Computed values

* Rh5CoLa8 (I-4): r²SCAN n(Rh 4d) per atom summed over filled states 8.4, centroid of the occupied Rh 4d PDOS (EF = 0) -2.33 eV
* Mg3Al (Pm-3m): r²SCAN n(Al 3p) per atom summed over filled states 3.5, centroid of the occupied Al 3p PDOS (EF = 0) -2.44 eV
* Ca2Ni2Si (C2/c): r²SCAN n(Ni 3d) per atom summed over filled states 9.0, centroid of the occupied Ni 3d PDOS (EF = 0) -1.87 eV, n(Si 3p) per atom summed over filled states 3.6, centroid of the occupied Si 3p PDOS (EF = 0) -3.13 eV
* GdTlPo2 (R-3m): r2SCAN+rVV10 n(Tl 6p) per atom summed over filled states 1.1, occupied Tl 6p band centre relative to the VBM -4.24 eV, n(Po 6p) per atom summed over filled states 4.5, occupied Po 6p band centre relative to the VBM -2.51 eV